First-principles data

With HSE, we obtain for a lithium-for-zirconium substitution (Li_Zr) in ordered Hf0.5Zr0.5O2 [#4] (ordered alloy) a distance from the Li atom to its nearest neighbour, O (charge +2) of 1.91 Å, a displacement of the Li atom from the lattice site (charge +2) of 0.64 Å, a distance from the Li atom to its nearest neighbour, O (charge +1) of 1.95 Å, a displacement of the Li atom from the lattice site (charge +1) of 0.47 Å, a distance from the Li atom to its nearest neighbour, O (charge -1) of 1.94 Å and a displacement of the Li atom from the lattice site (charge -1) of 0.33 Å.
With PBEsol on r²SCAN geometries, we obtain for Na in solid solution in C1 Ta1 [#225] (Δμi ≤ 0 and vacancy E_f ≥ 0 as the only bounds on the rich limits, no limits from other compounds) (remark: not checked against measurements) an equilibrium activation energy of diffusion as an interstitial, from its most stable site (Ta-rich) of 9.71 eV and an equilibrium activation energy of diffusion as an interstitial, from its most stable site (C-rich) of 10.14 eV.